DFT results

| Crystal | Space group | System | experiment | Functional | Remark | Result |
|---|---|---|---|---|---|---|
| intermetallic Pd$_{3}$Zn | Pm$\bar{3}$m, #221 | - | - | LDA | without LO-TO splitting | highest Γ-point phonon frequency 237 1/cm |
| BaSeBr | Immm, #71 | - | - | GGA-PBEsol | without LO-TO splitting | highest Γ-point phonon frequency 272 1/cm |
| L12 MnPt3 | Pm-3m | - | - | HSE | - | calculated electronic band gap 0.00 eV |
| ordered Hf$_{0.5}$Zr$_{0.5}$SeTe | Cm, #8 | under biaxial strain of -1.5% in the (100) plane | - | r2SCAN+D3(BJ) | - | average volume per atom 27.5 Å^3/atom |
| Pb3CdS2Se2 | R3m | +1.2% shear strain between [11-20] and [1-100] | - | HSE | without LO-TO splitting | highest Γ-point phonon frequency 235 1/cm |
| tetragonal potassium azide | I4/mcm, #140 | - | electronic permittivity 2.3, size of the birefringence 0.14 (at 589 nm, approximate value) | GGA-PBEsol | - | lowest optical-branch frequency at the BZ center (negative for an imaginary mode) 93.17 1/cm; mean electronic dielectric constant ε$_{∞}$ 2.602; isotropically averaged refractive index n(λ → ∞) 1.613; birefringence (n$_{e}$ − n$_{o}$) -0.238 |
| intermetallic TaMn$_{4}$Os | F$\bar{4}$3m, #216 | - | - | MS0 | - | calculated electronic band gap 0.00 eV |
| intermetallic NiAuAgIn$_{2}$ | P3m1, #156 | - | - | HSE | - | electronic density of states near the Fermi level (within about 0.2 eV) 0.369 states/eV per atom |
| intermetallic TiTaNb$_{2}$ | F$\bar{4}$3m, #216 | - | - | GGA-PBEsol | - | elastic-constant Debye temperature T$_{D}$ 242.7 K |
| intermetallic RhAl$_{5}$ | I4/mcm, #140 | - | - | LDA | - | average volume per atom 16.1 Å^3/atom |
| intermetallic Nb$_{2}$Tl | I4/mmm, #139 | - | - | HSE | - | B$_{0}$ 145 GPa |
| perovskite Ti$_{3}$AlC | - | +2.25% uniaxial strain parallel to [110] | - | r2SCAN-L | - | electronic density of states near the Fermi level (within about 0.2 eV) 0.635 states/eV per atom; elastic strain energy 5.046 meV atom⁻¹; σ$_{uniaxial}$ (tensile > 0) 5.091 GPa |
| Zn2SSe | P-4m2 | +0.8% biaxial strain in the (001) plane | - | r²SCAN | - | elastic strain energy 0.729 meV atom⁻¹; ⟨σ$_{∥}$⟩ (tension positive) 0.685 GPa |
| intermetallic Ir$_{2}$Hg$_{5}$ | C2/m, #12 | - | - | r2SCAN+SOC | - | average volume per atom 22.1 Å^3/atom |
| mercuric peroxide | Pa$\bar{3}$, #205 | P = 15 GPa | - | r²SCAN | doubtful | shortest center-to-vertex distance in the O coordination polyhedron 1.453 Å; maximum first-shell bond length around oxygen 1.453 Å |
| ordered ZnSe$_{0.25}$Te$_{0.75}$ | Pmm2, #25 | - | - | GGA-PBEsol | - | average volume per atom 26.4 Å^3/atom |